Calculated properties

DFT (r2SCAN) predicts that an In atom (bonded to 6 O; 2.72 Å from the defect) at interstitial H (charge +1; as a hydroxyl; nearest metals Zn at 2.5 Å, Zn at 2.5 Å, In at 2.7 Å, In at 2.9 Å and Zn at 3.1 Å) in amorphous In-Zn-O with In:Zn = 1:2 (remark: such values missed their lab check, which had only other elements; a learned potential made the glass; includes a lasting rearrangement of the glass) has a quadrupole coupling C_Q of ¹¹⁵In of -172 MHz and a field-gradient asymmetry η of 0.23.
PBE0-D3(BJ) gives gaseous Zr(OH)2 (remark: a ground state's spin is unsure) a dipole moment of 1.82 D, a HOMO energy of -4.60 eV, a computed HOMO-LUMO gap of 3.09 eV, a zero-point energy of 65.7 kJ/mol, a standard entropy at 298 K of 297 J/(mol K) and a harmonic wavenumber of the strongest infrared band of 3994 cm-1.
B3LYP-D4/C-PCM with no outer waters gives [Fe(C3H2O4)(H2O)4](aq) (octahedral, quintet, ligand bound by 2 carboxyl O; ligand, in any protonation state: malonate) a highest harmonic wavenumber of 3836 cm-1.
transition-state theory on RPBE with r²SCAN+rVV10's prefactor gives a single W adatom on TiN(111) with 1 ML of O occupying the sites of the next N layer (remark: the same calculation in r2SCAN+rVV10 missed its lab check on barriers; an idealized termination) a rate per path of hopping in the easiest direction (25 °C) of 9.8e-10 s⁻¹, a rate per path of hopping in the easiest direction (100 °C) of 2.3e-05 s⁻¹, a rate per path of hopping in the easiest direction (250 °C) of 2.1 s⁻¹ and a rate per path of hopping in the easiest direction (400 °C) of 1200 s⁻¹.
r²SCAN on HSE06 geometries gives the point defect Cd(Si) in diamond cubic silicon [Fd-3m] (charge -1, spin 1/2, about Cs symmetry, nucleus: Cd with 4 Si at 2.48 to 2.61 Å, part of the defect, 2.61 Å from the atom with the most spin) (remark: sensitive to the k-mesh) a net spin on the atom (in its Voronoi cell) of 0.112 electrons.
optB88-vdW//rev-vdW-DF2 predicts that the decomposition OSiO* → SiO* + O* over MnP-structured RhSi (011), Si termination, axes b < a < c (remark: the same calculation in rev-vdW-DF2 missed its lab check) has an activation barrier from the adsorbed reactant of 1.20 eV.
r²SCAN+rVV10 gives m-HfO2(-111) with 2.3 terminal and 2.3 bridging OH nm⁻², after Br substitution of 3.1 OH nm⁻² (1.31 nm² supercell) a highest occupied level of the slab's upper half (relative to vacuum) of -6.89 eV and a lowest unoccupied level of the slab's upper half (relative to vacuum) of -2.83 eV.
a collision-limit estimate on CCSD(T)//PBE0-D3(BJ) gives the gas-phase reaction GaEt3(thf) → GaEt3 + THF (thf: tetrahydrofuran) (remark: not checked against measurements) a log10 of an upper bound on the high-pressure rate constant in s⁻¹ (200 °C) of 11.5 and a log10 of an upper bound on the high-pressure rate constant in s⁻¹ (300 °C) of 12.7.
rev-vdW-DF2 predicts that the reaction CHC* → CH* + C* on Hf/N-terminated HfN(100) (remark: not checked against measurements; the program warned about an electronic state) has a reaction energy (each species adsorbed separately) of 1.62 eV.
r²SCAN-D4//ωB97X-D3(BJ) predicts that the reactant complex of the gas-phase oxygen transfer Ir(acac)(CO) + N2O → IrO(acac)(CO) + N2 (singlet; acac: acetylacetonate) (remark: not checked against measurements; strong spin-orbit coupling is left out) has an enthalpy at 298 K relative to the separated reactants of -116.2 kJ/mol.
r²SCAN+rVV10 predicts that anatase-type TiO2 with Ti-site co-doping by 1 Ba and 2 Ta per 8 formula units (stress-free P2 structure, lowest-energy arrangement identified) (remark: not checked against measurements) has a shortest lattice constant of 3.828 Å, a middle lattice constant of 3.828 Å, a longest lattice constant of 10.913 Å, a volume per formula unit of 39.97 Å³ and a largest displacement from an ideal site of 0.93 Å.
transition-state theory on HSE06-D3(BJ)//r²SCAN+rVV10 (no better than guessing on published processes) gives the initial uptake of HfCl4 after the inhibitor (dimethylamino)trimethylsilane (100 Pa; a layer with a one-molecule gap in each cell wherever it stays) on Cu2O(100) representing native copper oxide (bridging OH density 5.6 nm⁻²) versus a-SiO2 (OH density 4.1 nm⁻²) (precursor pressure of 10 Pa) (remark: r2SCAN+rVV10 missed its lab check on sticking probabilities; first steps on ideal surfaces, not a film's selectivity; one patch of a glass that a learned potential made; the slab has a lower form; this approach missed its lab check on selectivity; uptake on SiO2 may be too high) a log10 of the uptake rate on oxidised Cu over that on SiO2 (150 °C) of 1.0 and a log10 of the uptake rate on oxidised Cu over that on SiO2 (250 °C) of 1.7.